First-principles data

With RPBE, we obtain for the (101̄5) symmetric tilt boundary about the [12̄10] axis in hexagonal close-packed Ti (remark: not checked against measurements; the work of separation may be too high; may not be converged) a work of separation of the interface of 2.97 J m⁻². Calculations on the reaction N-H* + Sn(NMe2)4 → N-Sn(NMe2)3* + HNMe2 (first ligand exchange) on Si(100)-(2×1), with one NH2 and one H on each dimer, and every NH2 on the same side of the row (1.18 nm² cell) with r2SCAN+rVV10 yield a transition-state shift in the cell's outward dipole with respect to the surface before the reaction step of 0.19 e Å, a q_Hirshfeld(reacting H) at the TS of 0.07 e, a q_Hirshfeld(reacting Sn) at the TS of 0.66 e and a post-step minus pre-step surface dipole moment per cell (outward positive, any released gas excluded) of 0.35 e Å. With PW6B95-D3(BJ)//ωB97X-D3(BJ), we obtain for the gas-phase ligand-exchange reaction AlH(CH₃)Cl + BH₃ → AlH₂Cl + BH₂CH₃ (remark: not checked against measurements) a ΔrH(298 K) of -7.8 kJ mol⁻¹. With r2SCAN, we obtain for Bi on Ge's site next to N on Ge's site in diamond-cubic Ge [Fd-3m] (in its lowest form at each charge) an Ω_rel at q = 0 of -6.9 Å3, a slope of the defect formation energy versus biaxial strain in the (001) plane (tensile positive) for charge state 0 of 40 meV/%, a strain derivative of the defect formation energy for uniaxial stress along [110] (tensile strain positive), charge state 0, minimum over defect orientations of -40 meV/% and a highest slope of formation energy vs. tensile strain among defect orientations, uniaxial stress along [110], charge 0 of 79 meV/%. Calculations on the reaction Ta-O-H* + GaMe3 → Ta-O-GaMe2* + CH4 (next cycle's ligand exchange; following O-H* + TaCl5 → O-TaCl4* + HCl and then O-TaCl4* + H2O → O-TaCl3(OH)* + HCl and then O-TaCl3(OH)* + H2O → O-TaCl2(OH)2* + HCl and then O-TaCl2(OH)2* + H2O → O-TaCl(OH)3* + HCl and then O-TaCl(OH)3* + H2O → O-Ta(OH)4* + HCl; the grafted Ta is bonded to one O and one OH of the surface) on α-cristobalite SiO₂(101) surface with 4.9 single silanol groups/nm² (slab area 1.63 nm² per cell) with transition-state theory on rev-vdW-DF2//r2SCAN+rVV10 (remark: r2SCAN+rVV10 missed its lab check on barriers; other bonds change too) yield a log10 of the gas-surface reaction rate per available site (s⁻¹) at a reactant partial pressure of 1 Torr and 100 °C of 2.1, a log10 of the gas-surface reaction rate per available site (s⁻¹) at a reactant partial pressure of 1 Torr and 200 °C of 1.5, a log10 of the gas-surface reaction rate per available site (s⁻¹) at a reactant partial pressure of 1 Torr and 300 °C of 1.2, a log10 of the gas-surface reaction rate per available site (s⁻¹) at a reactant partial pressure of 1 Torr and 400 °C of 0.9, a base-10 logarithm of the forward reaction rate constant (s⁻¹) from the adsorbed complex at 100 °C of 4.2 and a base-10 logarithm of the forward reaction rate constant (s⁻¹) from the adsorbed complex at 200 °C of 5.9. Calculations on non-polar orthorhombic (Pbcn) ZrO2 with S on 3.12% of the anion sites (Zr₃₂O₆₂S₂ supercell, zero stress) with r2SCAN+rVV10 yield an ECN of Zr of 5.6, a d_mean(Zr), bond length of 2.104 angstrom, an ECN of O of 2.9, a d_mean(O), bond length of 2.102 angstrom, an ECN of S of 3.9 and a d_mean(S), bond length of 2.537 angstrom. With HSE06 ΔSCF on r2SCAN+rVV10 geometries, we obtain for an Al atom (in AlCl2; bonded to 2 Cl, and to 3 O of the surface) of reacted AlCl3 (split into AlCl2 (on Hf and O) and Cl (on Hf)) on hydroxylated monoclinic HfO₂(001) surface (7.6 bridging OH/nm²) (coverage = 0.95/nm2) (remark: not checked against measurements; other products may be lower) an Al 2p3/2 core-level shift with respect to Al bound to 3 Cl atoms in gaseous AlCl₃ of -2.99 eV. Calculations on the adsorbed product of the step Si-H* + Ti(OiPr)4 → Si-Ti(OiPr)3* + iPrOH on Si₀.₅Ge₀.₅(100)-(2×1) with the dangling bond of every dimer atom saturated by one H (coverage = 0.82/nm2) with r2SCAN on r2SCAN+rVV10 geometries (remark: one random arrangement of the alloy; the product may have lower forms) yield a vacuum-level shift upon adsorption (vs. the adsorbate-free surface) of -0.89 eV. With TASK, we obtain for V_Ga near the interface of SiO₂ on the polar faces of GaN (depth 3.3 Å in the GaN, Ga-polar (0001) face against SiO₂, interface 1) (remark: one site in one model; a metastable level in HSE06; the defect moves or rebonds away from this site; a broken-symmetry spin state; the same calculation in HSE06 missed its lab check) a (+2/+1) charge transition level above the VBM of GaN of 0.10 eV. With HSE06 on r2SCAN geometries, we obtain for an O atom (bonded to 4 In; 2.41 Å from the defect) at an O vacancy holding one H (charge +1; as H on metal; the missing O was bonded to 4 In; nearest metals In at 2.0 Å, In at 2.3 Å, In at 2.4 Å, In at 2.5 Å and In at 3.3 Å) in amorphous In-Ga oxide (In:Ga = 2:1) (remark: such values missed their lab check; a learned potential made the glass; includes a lasting rearrangement of the glass) a C_Q (e²qQ/h) of ¹⁷O of 2.31 MHz. Calculations on an N atom (bonded to 5 Ti at 2.09 to 2.21 Å and 1 Hf at 2.16 Å; 3.0 Å from the defect's centre; in the electrode's outer plane) at F on N's site (in the electrode's outer plane) in a stack of HfO₂ (monoclinic, (010) orientation) between TiN(001) electrode layers with r2SCAN ΔSCF (remark: atoms' shifts narrowly missed their lab check; one small model of the interface; the stack has a lower, rebuilt form) yield a N 1s XPS peak position in binding energy (EF = 0, calibrated to one measured peak) of 397.38 eV and an EB(N 1s) − mean EB(N 1s, defect-free electrode interior) of 0.35 eV. With HSE06//r2SCAN+rVV10, we obtain for initially bare Cu2O(111), after adsorbing 2.4 HCl per nm² (1.24 nm² cell) (remark: a rebuilt layer, which a real surface needn't reach) a highest occupied energy level in the top half of the slab with respect to vacuum of -5.70 eV and a lowest empty level of the top half of the slab, measured from vacuum of -3.15 eV. Calculations on polar orthorhombic (Pca21) ZrO2 with Lu on 6.25% of the cation sites and compensating vacancies on 1.56% of the O sites (clamped to the polar phase's (001) plane at 0% biaxial strain, in its own lowest orientation, one quasi-random Zr30Lu2O63 cell) with HSE06 on r2SCAN+rVV10 geometries (remark: not checked against measurements) yield an energy difference from the polar Pca2_1 film, E − E_film(Pca2_1) of 0.0 meV per formula unit. With PBEsol on r2SCAN+rVV10 geometries, we obtain for the 6-cation-layer rutile (P42/mnm) SnO₂(110) slab in vacuum (2×1 cell, bare faces, 2 aluminum in place of tin and 1 oxygen vacancy per 43 Å² cell, dopants in the middle layers) (remark: not checked against measurements) a solution energy (taking up corundum and giving off rutile SnO2) of 0.969 eV per Al and a magnitude of the doping-induced change in the vacuum-level step of 0.08 eV. Calculations on the reaction Ta(SiH₃)Cl₄(g) + e⁻ → TaCl₄⁺(g) + SiH₃⁻(g) + e⁻ with CCSD(T)//ωB97X-D3(BJ) (remark: not checked against measurements) yield a thermochemical threshold Eth(0 K) of 7.68 eV. Calculations on the reaction H2* → 2 H* on Al-terminated Ni2Al3(10-11) with rev-vdW-DF2 (remark: this method missed its lab check) yield an activation energy from the adsorbed reactant of 0.24 eV and a saddle-point energy with respect to the gaseous reactant of 0.19 eV. With ωB97M-V/SMD//B3LYP-D4, we obtain for the third transition state in the aqueous cleavage of the Si-O bond of Si(OH)3-OB(OH)2 (a cluster model of borosilicate glass) by H3PO4 with H3O⁺ (3 further explicit waters, etchant at 1 mol/L, its parts already together, associative path; at this point: Si-O breaks) a Wiberg bond index of the Si–O bond to the leaving group of 0.17, an IAO net charge q(Si) of the central atom of 1.92 e and an intrinsic atomic orbital (IAO) charge of the departing oxygen of -0.73 e. Calculations on the ledge along [1̄11] on the (211)-oriented surface of W [Im3̄m, No. 229] (no reconstruction, monolayer-high, from the (312) vicinal surface with 6.7 Å wide terraces) with RPBE on rescaled PBEsol geometries (remark: such dipoles came out smaller than the few measured ones) yield a dipole moment per step-edge period μ_step (positive for a work function decrease) of -0.049 D. With ωB97X-D3(BJ), we obtain for the gas-phase silylation Ir(EtCp)(CO)2 + SiH4 → Ir(SiH3)(CO)2 + EtCpH (EtCpH: 1-ethylcyclopentadiene) a S(TS) − ΣS(isolated starting reactants) at 298 K and 1 bar for step 1 of 2 on the singlet path of -148.3 J/(mol K) and a ΔZPVE (TS minus isolated reactants, singlet PES, step 1 of 2) of 1.4 kJ mol⁻¹. With PBEsol ΔSCF on HSE06 geometries, we obtain for a Ga atom (bonded to 1 H at 1.83 Å and 4 N at 1.97 to 2.03 Å; bonded to the added H; 1.6 Å into the GaN from the interface at the N face (000-1) of GaN) at interstitial H (charge -1; 2.3 Å into the GaN from the interface at the N face (000-1) of GaN) in a stack of pseudomorphic Al0.25Ga0.75N on GaN(0001) (remark: atoms' shifts narrowly missed their lab check; one small model of the interface; the alloy is an ordered stand-in) a defect-induced shift in the Ga 2p binding energy of the same atom of -0.68 eV, a Ga 2p core-level shift in the initial-state approximation, with respect to the same atom in the absence of the defect of -0.65 eV and a Ga 2p chemical shift due to final-state effects, relative to the same atom in the defect-free system of -0.03 eV. With rev-vdW-DF2, we obtain for the band of the up-and-down vibration of H bonded to three Rh (mixed with the in-plane vibration of H bonded to three Rh; one mode per cell) at the reacting site after the step SiH2Cl* → SiH2* + Cl* (earlier: SiH2Cl2 dissociates at its bond to Cl) on bare Rh(111) (1.0 nm² cell) (remark: such values missed their lab check in r2SCAN+rVV10; the product may have lower forms) a harmonic frequency of 1337 cm^-1. Calculations on a Ti substitutional on Zr adjacent to a Hf substitutional on Zr (Ti_Zr–Hf_Zr) in monoclinic ZrO₂ [P2₁/c, No. 14] (net charge 0 e) with r2SCAN yield a Zr Bader charge (one atom, 4.5 Å from the defect center) of 2.66 e, a Zr Bader charge (one atom, 4.6 Å from the defect center) of 2.66 e and an O Bader charge (one atom, 6.0 Å from the defect center) of -1.36 e. With r2SCAN, we obtain for a Ga atom (bonded to 4 O; 1.83 Å from the defect) at an O vacancy (charge +2; the missing O was bonded to 3 Ga; nearest metals Ga at 1.8 Å, Ga at 1.8 Å, Ga at 2.3 Å, Zn at 3.3 Å and Zn at 3.4 Å) in amorphous Ga-Zn oxide (Ga:Zn = 1:1) (remark: such values missed their lab check; a learned potential made the glass; includes a lasting rearrangement of the glass) a ⁷¹Ga C_Q of 21.1 MHz and an EFG tensor asymmetry of 0.69. With HSE06 ΔSCF, we obtain for a C atom (bonded to 4 Si at 1.86 to 1.92 Å; 2.4 Å from the defect's centre; 3.3 Å into the 4H-SiC from the interface at the C face (000-1) of 4H-SiC) at interstitial H (charge -1; 2.1 Å into the 4H-SiC from the interface at the C face (000-1) of 4H-SiC) in a stack of nitrogen-containing SiO₂ on the ±(0001) surfaces of 4H-SiC (remark: atoms' shifts narrowly missed their lab check; one small model of the interface) a C 1s XPS peak shift toward higher binding energy relative to the mean line inside defect-free 4H-SiC of -0.43 eV.